amorphous HfO2 with 6.7 OH per nm², C atom (in C12H29N3Ta; bonded to 2 H, N and C; one of 4 alike) of the adsorbed product of the step O-H* + Ta(NtBu)(NEt2)3 → O-Ta(NtBu)(NEt2)2* + HNEt2, coverage 0.84 per nm²; r2SCAN+rVV10 (remark: one small patch, and a learned potential made the glass; the product may have lower forms); shortest C–H bond length: 1.10 Å; distance from C to its farthest bonded H neighbor: 1.11 Å; C-N bond distance: 1.45 Å; d_C-C: 1.51 Å; z − z(top heavy atom of the adsorbate-free surface): 1.7 Å